Computed values

Ni3ZnN (Pm-3m) (on the lattice of Mn3ZnN) was studied in BLYP, where its magnetic moment per atom equals 0.0 μ_B/atom.
MnPdOSe (Pm) (on the lattice of CrPdOSe) was studied in r2SCAN meta-GGA, where its magnetic moment per atom equals 0.0 μ_B/atom.
Within DFT (PBEsol), NiIrMnNb (Pmm2) is found to have a magnetic moment per atom of 0.0 μ_B/atom.
Within DFT (PBEsol), Rh2CuO4 (Fd-3m) (+1% biaxial strain in (001), no Poisson relaxation) is found to have a magnetic moment per atom of 0.1 μ_B/atom.
PbCo6La12 (Im-3) was studied in DFT (PBE), where its magnetic moment per atom equals 0.0 μ_B/atom.
Within DFT (PBEsol), Co4Fe (C2/m) (uniaxial strain ε = +3% along [100]) is found to have a magnetic moment per atom of 1.8 μ_B/atom. Measurements on unstrained Fe0.2Co0.8 (alloy) find a saturation moment per atom of 1.95 μB.
Within DFT (PBEsol), CuCo2Ru (Imm2) is found to have a magnetic moment per atom of 0.7 μ_B/atom.
Zn2MnBa (P4/mmm) (ferromagnetic configuration) was studied in DFT (PBEsol), where its magnetic moment per atom equals 0.9 μ_B/atom.